{"compound": "Zr6C5", "space_group": "C2/m, no. 12", "method": "optB86b-vdW", "mean density of states in a window of roughly ±0.4 eV centred on E_F [states/eV per atom]": 0.288}
{"compound": "BaLa3Al8", "space_group": "P3m1", "method": "PBEsol", "mean density of states in a window of roughly ±0.4 eV centred on E_F [states/eV per atom]": 0.612, "VRH shear modulus G [GPa]": 34.80, "Young's modulus (Voigt–Reuss–Hill average) [GPa]": 88.30, "elastic tensor component C11 [GPa]": 122.8, "elastic tensor component C12 [GPa]": 31.52, "elastic tensor component C13 [GPa]": 44.97}
{"compound": "LuSiS", "space_group": "P4/nmm, no. 129", "method": "PBEsol", "mean density of states in a window of roughly ±0.4 eV centred on E_F [states/eV per atom]": 0.285, "highest zone-center phonon frequency of the computed cell [cm-1]": 332.7}
{"compound": "Co2GdSi2", "space_group": "I4/mmm, no. 139", "method": "r2SCAN", "mean density of states in a window of roughly ±0.4 eV centred on E_F [states/eV per atom]": 0.493, "highest zone-center phonon frequency of the computed cell [cm-1]": 399.9, "highest spin magnetic moment among all atomic sites [Bohr magnetons]": 7.171}